formula  symmetry  case  functional  remark  result  measured
monoclinic intermetallic HfTi5Mo2Ga4  C2/m  -  vdW-DF2  -  density of states within about 0.4 eV of the Fermi level 0.629 states/eV per atom  -
Al4SbAs3  P-43m  -  DFT (PBEsol)  -  bulk modulus 66 GPa  -
alpha-Ta2C  -  -  hybrid DFT (HSE06)  -  density of states within about 0.2 eV of the Fermi level 0.210 states/eV per atom; mean Fermi velocity 5.090 10⁵ m/s  -
orthorhombic intermetallic HfTiNb8  Cmmm  -  DFT (PBEsol)  -  calculated band gap 0.00 eV  -
monoclinic Al4BAs3Sb2  Cm  in the Ga4BAs3Sb2 lattice  DFT (PBEsol)  -  calculated band gap 0.56 eV  -
HfSnS4  P-3m1  +1.5% biaxial strain in the (0001) plane, other dimensions held  rev-vdW-DF2  -  energy relative to the unstrained cell 4.873 meV/atom; mean in-plane stress, positive in tension 2.262 GPa  -
orthorhombic beryllium cadmium mercury selenide BeCd2HgSe4  Pmm2  -  GLLB-SC  -  electron effective mass 0.11 electron masses  -
Rb2Ca2SbBi  P4mm  -  hybrid DFT (HSE06)  -  lowest optical phonon at the zone centre (negative if imaginary) 42.95 cm⁻¹  -
orthorhombic SnGe5Si2  Cmm2  -  HISS+SOC  -  calculated smallest direct gap 0.793 eV  -
Y2Cu2Te  P-6m2  -  hybrid DFT (HSE06)  -  calculated band gap 0.00 eV  -
cubic cadmium tin oxide Cd6SnO8  Fm-3m  -  MS1  doubtful: the gap is so narrow that the bands may be inverted  electron effective mass 0.16 electron masses  -
monoclinic Rb2In2As2O  C2/m  -  hybrid DFT (HSE06)  -  lattice constant a 13.04 Å; lattice constant b 4.302 Å; lattice constant c 8.157 Å; density 4.791 g/cm³; mean distance to the nearest neighbour 2.545 Å; β of the conventional cell 120.9 °  -
rhombohedral magnesium tin tungsten oxide MgSn2WO6  R3  -  PET-OMat-S (machine-learned potential)  doubtful  elastic constant C44 22.88 GPa; Poisson's ratio (Hill average) 0.335; longitudinal speed of sound in a polycrystal 4.136 km/s; transverse speed of sound in a polycrystal 2.060 km/s; elastic Debye temperature 288.0 K  -
tetragonal lanthanum titanium niobium germanide La2TiNbGe2  P-4m2  -1% (001) biaxial strain  MACE-MPA-0 (machine-learned potential)  -  lowest optical phonon at the zone centre (negative if imaginary) 66.13 cm⁻¹  -
tetragonal intermetallic IrNi  P4/mmm  -  DFT (PBEsol)  -  resistivity from phonons at 300 K (in the basal plane) 7.281 μΩ cm; resistivity from phonons at 300 K (along c) 8.542 μΩ cm; electron-phonon coupling constant λ 0.352; electrons' mean free path at 300 K 6.867 nm  -
Au2Ag8InSb  C2/m  at 5 GPa  hybrid DFT (HSE06)  doubtful  density of states within about 0.4 eV of the Fermi level 0.203 states/eV per atom  -
tetragonal intermetallic Ti8NbVCo2  I4/mmm  +2% (001) biaxial strain  MACE-MPA-0 (machine-learned potential)  -  energy relative to the unstrained cell 5.026 meV/atom; mean in-plane stress, positive in tension 2.562 GPa  -
Ti2CuGe  P4/mmm  -1% biaxial strain in the (001) plane  hybrid DFT (HSE06)  -  volume 14.6 Å³ per atom  -
Ti4InAl  P-6m2  -  DFT (r2SCAN)  doubtful  phonon-limited resistivity at 300 K 132.0 μΩ cm  -
cubic perovskite LiTaO3  -  -  SOGGA  -  calculated smallest direct gap 3.054 eV  LiTaO3 (R3c): smallest direct gap 4.9 eV (298 K)
trigonal chromium cobalt selenide CrCoSe2  P-31m  -  DFT (r2SCAN)  doubtful  volume 17.1 Å³ per atom  -
cubic vanadium gallium fluoride VGaF3  Pm-3m  -  DFT (r2SCAN)  -  formation energy -2.41 eV per atom  -
tetragonal barium calcium telluride Ba4CaTe5  I4/mmm  in the Sr4CaTe5 lattice  HLE16  -  calculated band gap 2.45 eV  -
triclinic intermetallic Mo4W  P-1  -  PET-OMat-S (machine-learned potential)  -  highest zone-centre vibration of the computed cell 253.7 cm⁻¹  -
CaTi2Cu3  P4/mmm  on the lattice of CaTi2Ir3  DFT (r2SCAN)  -  density of states within about 0.2 eV of the Fermi level 0.700 states/eV per atom; spin polarisation near the Fermi level -0.90 %; largest spin moment on one atom 0.607 μB  -
orthorhombic BaSi2  -  uniaxial [001] strain of +1.5%  DD-r2SCANH  -  calculated band gap 1.41 eV  unstrained BaSi2 (orthorhombic, BaSi2 type, Pnma): band gap 1.3 eV (300 K, indirect; one of two listed values)
monoclinic magnesium cadmium zinc oxide Mg2CdZnO4  Cm  +1% (001) biaxial strain  DFT (PBEsol)  without LO-TO splitting  highest zone-center phonon 548 cm⁻¹  -
tetragonal intermetallic BaSrAg  I4mm  -  HISS  -  density of states within about 0.2 eV of the Fermi level 0.931 states/eV per atom  -
rhombohedral InGa3P2As2  R3m  -  DFT (r2SCAN)  -  lowest optical phonon at the zone centre (negative if imaginary) 44.78 cm⁻¹  -
orthorhombic hafnium tantalum aluminum carbide Hf2TaAlC4  Pmmm  -  r2SCAN+SOC  -  density of states within about 0.2 eV of the Fermi level 0.111 states/eV per atom  -
BaSr2LaO4  Cm  -  DFT (r2SCAN)  -  formation energy -2.92 eV per atom  -
Cu2Ni3Sn2  R-3m  on the lattice of Au2Ni3Sn2  DFT (PBEsol)  -  phonon-limited resistivity at 300 K 19.8 μΩ cm  -